First-principles data

With DFT (r2SCAN), we obtain for the (110) surface of CdZnS2 [Pmn21] (10.2 Å film) a theoretical minimum direct energy gap of 2.246 eV.
With DFT-PBEsol, we obtain for Ag5Se [P-62m] a theoretical bandgap of 0.00 eV.
With DFT (r2SCAN), we obtain for V_In^{0} (site 2 of 5) in Ga2In5P4As3 [Cm] (42-atom supercell, elemental reference states) (remark: doubtful) a ΔE_f of 4.02 eV.
Calculations on a two-dimensional structure of BiSb3Se4Te2 [Cm] (1 ML) with PET-OMat-S+D3(BJ) (machine-learned potential) yield a cleaving energy of 0.37 J/m².
Calculations on ZrBiLaSrO6 [R3] with MS2 (remark: doubtful: it includes the strain energy of another functional's geometry) yield a ΔH_f of -2.80 eV per atom.
With DD-RSH-CAM, we obtain for potassium barium thorium sulfide (K2BaThS4) [P2/m] a theoretical maximum gap around the Fermi energy of 4.042 eV and a theoretical electronic gap between occupied and empty levels of 4.042 eV.
With DFT-PBEsol, we obtain for lanthanum bismuth antimonide (LaBi2Sb2) [Cmcm] (remark: without LO-TO splitting) a highest phonon wavenumber at q = 0 (without LO–TO splitting) of 141 cm-1.
Calculations on Al substituting for Cd in Cd2Sn2AsSb3 [C2] (1 in 8) with PET-OMat-S (machine-learned potential) yield a substitution energy of -0.08 eV.